First-principles data

DFT (r2SCAN) run on LaIn7 (space group Fm-3m) (remark: metallic, and in good metals electrons carry most of the heat) finished: Pugh's ductility index (B/G) = 2.75, longitudinal wave velocity = 3.08 km s⁻¹, transverse sound velocity = 1.52 km s⁻¹, average sound velocity = 1.71 km s⁻¹, TD = 170 K, κ_min = 0.38 W/(m K)
DFT (r2SCAN) run on Ti3Ru4Ga (space group R-3m) (remark: metallic, and in good metals electrons carry most of the heat) finished: Pugh's ductility index (B/G) = 2.18, longitudinal wave velocity = 6.40 km s⁻¹, transverse sound velocity = 3.42 km s⁻¹, average sound velocity = 3.82 km s⁻¹, TD = 470 K, κ_min = 1.3 W/(m K)
DFT (r2SCAN) run on ordered ScIn1.5Al0.5 (space group Cmmm, #65) (remark: metallic, and in good metals electrons carry most of the heat) finished: Pugh's ductility index (B/G) = 1.56, longitudinal wave velocity = 4.74 km s⁻¹, transverse sound velocity = 2.79 km s⁻¹, average sound velocity = 3.09 km s⁻¹, TD = 332 K, κ_min = 0.75 W/(m K)
r2SCAN+rVV10 run on BiCuSe2 (space group Pnma, #62) finished: Pugh's ductility index (B/G) = 2.44, longitudinal wave velocity = 3.30 km s⁻¹, transverse sound velocity = 1.70 km s⁻¹, average sound velocity = 1.90 km s⁻¹, TD = 195 K, κ_min = 0.44 W/(m K)